Calculated properties

aqueous conversion of [La(NO3)(OH)(H2O)6]⁺ (distorted dodecahedral, singlet, ligand bound by 1 O) to [La(NO3)(OH)(H2O)5]⁺ (dodecahedral, singlet, ligand bound by 2 O), balanced by liquid water; ligand, in any protonation state: nitrate | r2SCAN-D4/SMD//B3LYP-D4 with no outer waters (remark: not checked against measurements) | Gibbs energy change under standard-state conditions at 25 °C: -10.5 kJ mol⁻¹